Compound; Space group; System; Method; Remark; Result
hexagonal OZn; P6₃mc; In_Zn at the (0001) I1 stacking fault, charge +1; PBEsol on r²SCAN geometries; not checked against measurements; "segregation energy (on the site nearest the fault plane, negative if bound, from the side of the polar fault on which the guest's energy is lower) 0.017 eV; segregation energy (on the lowest site near the fault, negative if bound, from the side of the polar fault on which the guest's energy is lower) 0.004 eV"
cyclo[C(CH2)CHCHCHCH] adsorbed on Sc/Si-terminated ScSi(010) (axes c < a < b); -; -; detailed balance with unit sticking on r²SCAN+rVV10//rev-vdW-DF2; the same calculation in rev-vdW-DF2 missed its lab check on binding energies; "log10 of the desorption rate constant in s⁻¹ (200 °C) -17.8; log10 of the desorption rate constant in s⁻¹ (300 °C) -11.6; log10 of the desorption rate constant in s⁻¹ (400 °C) -7.3"